Calculated properties

Within r²SCAN+rVV10, Vac$_\text{Cd}$[0] in ordered Hg$_{0.5}$Cd$_{0.5}$S in P-4m2, #115 (in the cadmium-rich limit) is found to have an energy of formation of 3.47 eV.
A neutral O vacancy in NiP4O11 in P21/c (site 4e at 0.25 0.07 0.13, O-rich) was studied in r²SCAN+U, where its energy of formation equals 3.78 eV.